With r2SCAN, we obtain for MgZn2S2Te in P3m1 a hole mass (harmonic mean over directions) of 0.317 m_e.